First-principles data

ScPtPdIn (Imm2) | DFT-LDA | density of states within about 0.4 eV of the Fermi energy: 0.502 states/eV per atom
In4PN2Sb (Pm) | HSE12s | density of states within about 0.4 eV of the Fermi energy: 0.114 states/eV per atom | energy relative to the composition-weighted average of In4N3Sb and In4P3Sb in their Pmm2 forms: 34.97 meV atom⁻¹